Computed values

a-Ta19.3Zr6Ti4.8O69.9 by r²SCAN+rVV10 (remark: a learned potential made the glass; this method failed its lab check; its conductivities tend to be low) -> Allen-Feldman thermal conductivity at 600 K 0.916 W/(m·K)
amorphous C40Si36N24 at 2.122 g/cm³ by r²SCAN+rVV10 (remark: a learned potential made the glass; this method failed its lab check; its conductivities tend to be low) -> Allen-Feldman thermal conductivity at 100 K 0.394 W/(m·K), Allen-Feldman thermal conductivity at 150 K 0.604 W/(m·K), Allen-Feldman thermal conductivity at 200 K 0.751 W/(m·K), Allen-Feldman thermal conductivity at 250 K 0.853 W/(m·K), Allen-Feldman thermal conductivity at 400 K 1.01 W/(m·K), Allen-Feldman thermal conductivity at 500 K 1.06 W/(m·K)